Task: estimate the DFT-PBEsol result for Y8IrZn2 (space group C2/m).
Answer: lowest optical phonon frequency at Γ (imaginary shown as negative) 42.92 cm^-1

Task: estimate the DFT-PBEsol result for MnCr5Ta6 (space group Immm, No. 71).
Answer: lowest optical phonon frequency at Γ (imaginary shown as negative) 109.8 cm^-1

Task: estimate the DFT-PBEsol result for InGeBr3 (space group R-3, No. 148).
Answer: lowest optical phonon frequency at Γ (imaginary shown as negative) 28.46 cm^-1

Task: estimate the DFT-PBEsol result for Au4Nb (space group I4/m, No. 87).
Answer: lowest optical phonon frequency at Γ (imaginary shown as negative) 82.62 cm^-1

Q: What does PET-MAD-S 1.6 (machine-learned potential) give for Pb2CGe (space group R3m, No. 160)?
A: The lowest optical phonon frequency at Γ (imaginary shown as negative) is 41.42 cm^-1.

Q: What does DFT-PBEsol give for MoSi3C4 (space group Cm, No. 8)?
A: The lowest optical phonon frequency at Γ (imaginary shown as negative) is 144.4 cm^-1.

Task: estimate the Stillinger-Weber (force field) result for Cd5SSeTe3 (space group R3m, No. 160).
Answer: lowest optical phonon frequency at Γ (imaginary shown as negative) 33.53 cm^-1

Q: What does MACE-MPA-0+D3(BJ) (machine-learned potential) give for Ga2InTeSe2 (space group Cm, No. 8)?
A: The lowest optical phonon frequency at Γ (imaginary shown as negative) is 43.25 cm^-1.